r2SCANh predicts that monoclinic calcium gallate has a calculated direct gap E_g^dir of 4.70 eV, a calculated E_g (with SOC) of 4.70 eV, a density ρ of 4.39 g/cm^3 and a signed distance to the hull of all other phases (positive above) of 1 meV per atom.

HSE06 hybrid DFT gives tetragonal Tl2Cd5Se8 (I-4m2) a calculated direct gap E_g^dir of 1.08 eV.